DFT results

We ran DFT (r2SCAN) on an O atom (bonded to 2 Ga and 1 Zn; 3.84 Å from the defect) at an O vacancy holding one H (charge -1; as H on metal; the missing O was bonded to 3 In and 1 Ga; nearest metals In at 1.6 Å, In at 1.8 Å, In at 2.2 Å, Zn at 3.5 Å and Ga at 3.6 Å) in am-InGaZnO4 (remark: such values missed their lab check; a learned potential made the glass; metals trap two of the electrons, and in HSE06 such forms are almost never as stable as charge +1) and found that its quadrupole coupling C_Q of ¹⁷O is 6.02 MHz and its field-gradient asymmetry η is 0.03.